Formula, Space group, Theory, Remark, Result
Fm-3m GeTe(111) on R-3 ZnGeO3(0001), -, r²SCAN+rVV10, -, work of separation 0.521 J/m²; shortest distance across 2.09 Å; interface dipole 0.469 eV
orthorhombic lanthanum yttrium oxide (100) on tetragonal copper cadmium germanium selenide (001), -, r²SCAN+rVV10, -, work of separation 0.762 J/m²; shortest distance across 1.94 Å; interface dipole -1.08 eV
Zr₆C₅, No. 12, r2SCAN meta-GGA, -, density 6.39 g/cm³; energy above competing phases -15 meV/atom; cohesive energy 7.54 eV/atom; states at Fermi level 0.23 per eV per atom
"hexagonal molybdenum ditelluride (0001) on top of tetragonal CuBSe₂ (101), fit 2", -, r²SCAN+rVV10 with HSE06 band edges, -, valence offset (film less substrate) -0.278 eV; conduction offset (film less substrate) -1.41 eV
Fm-3m PbTe(100) on P42/nmc ZrO2(001), -, r²SCAN+rVV10 with HSE06 band edges, -, valence offset (film less substrate) 3.87 eV; conduction offset (film less substrate) -1.44 eV
monoclinic aluminum niobate (001) on top of orthorhombic molybdenum trioxide (100), -, r²SCAN+rVV10 with HSE06 band edges, -, valence offset (film less substrate) 1.37 eV; conduction offset (film less substrate) 3.28 eV
cubic LuRh₂ (110) on rhombohedral germanium telluride (11-20), -, r²SCAN+rVV10, this method failed a lab check: work of separation, work of separation 2.53 J/m²
R-3m Th3N4(0001) on Pm-3m SrTiO3(100), -, r²SCAN+rVV10 with HSE06 band edges, -, valence offset (film less substrate) 1.67 eV; conduction offset (film less substrate) 0.567 eV
monoclinic Ni₃Sn₄ (001) on α-Al (100), -, r²SCAN+rVV10, -, work of separation 2.29 J/m²; shortest distance across 2.49 Å; contact potential 0.152 eV
Zn0.375Cd0.625Se/Hg0.125Zn0.5625Cd0.1875Mg0.125Se0.75Te0.25 on InP(001), -, HSE06 + SOC, -, electron barrier from the first layer into the second 0.209 eV; hole barrier from the first layer into the second -0.355 eV; calculated first layer's gap 1.62 eV; calculated second layer's gap 1.47 eV
Ru₂Si–Cd₂SeTe (110) interface, -, r²SCAN with HSE06 band edges, this method failed a lab check: a barrier's change between two contacts on one III–V crystal; this method failed a lab check: a barrier's change between two nitrides or other such compounds on Si or Ge, electron barrier -0.0578 eV; hole barrier 1.15 eV
"cubic iron(II,III) oxide (100) on cubic indium phosphide (100), fit 2", -, r²SCAN+rVV10, -, shortest distance across 2.19 Å; interface dipole -0.365 eV
"Fm-3m Au(111) on C2/c Al2Ge2O7(110), fit 3", -, r²SCAN+rVV10, this method failed a lab check: work of separation, work of separation 0.622 J/m²
cubic MgAu (110) on cubic germanium (110), -, r²SCAN+rVV10, this method failed a lab check: work of separation, work of separation 1.77 J/m²
tungsten disilicide–gallium arsenide (110) interface, -, r2SCAN meta-GGA, -, interface energy 1.96 J/m²
bilayer with CdPSe₃ on top of PtSSe, -, r²SCAN+rVV10, -, binding energy 13.7 meV/Å²; spacing 3.53 Å; interface dipole -0.0969 eV
"Fm-3m KF(100) on Fm-3m LiBr(100), fit 2", -, r²SCAN+rVV10 with HSE06 band edges, -, valence offset (film less substrate) -2.00 eV; conduction offset (film less substrate) 0.269 eV
cubic Laves phase NdPt₂ (111) on hexagonal boron nitride (0001), -, r²SCAN+rVV10, this method failed a lab check: work of separation, work of separation 0.591 J/m²
tetragonal AlGaAs₂ (100) [zincblende (110)] on top of cubic magnesium germanide (111), -, r²SCAN+rVV10 with HSE06 band edges, -, valence offset (film less substrate) -0.504 eV; conduction offset (film less substrate) 0.825 eV
"Fm-3m Al(110) on Pm-3m KMgF3(110), fit 3", -, r²SCAN+rVV10, this method failed a lab check: work of separation, work of separation 0.888 J/m²
cubic lead sulfide (110) on perovskite praseodymium scandate (001), -, r²SCAN+rVV10, -, work of separation 1.07 J/m²; shortest distance across 2.29 Å; interface dipole 0.0642 eV
Pm-3m ScRh3(100) on P63/mmc CuScO2(11-20), -, r²SCAN+rVV10 with HSE06 band edges, this method failed a lab check: a barrier's change between two metals on one substrate, electron barrier 1.66 eV; hole barrier 1.99 eV
"cubic cadmium telluride (110) on top of trigonal cadmium metaarsenate (10-10), fit 3", -, r²SCAN+rVV10 with HSE06 band edges, -, valence offset (film less substrate) 3.66 eV; conduction offset (film less substrate) 0.731 eV
interface of β-Ga₂O₃ with β-(Al₀.₇₅In₀.₂₅)₂O₃ on a (010) β-Ga₂O₃ substrate, -, a dielectric-dependent hybrid + SOC, -, electron barrier from the first layer into the second 0.812 eV; calculated first layer's gap 5.04 eV; calculated second layer's gap 6.08 eV